DFT results

With r²SCAN, we obtain for the (11-26) surface plane of Ti9O2N4 (space group No. 165) a surface energy of 2.3 J/m2.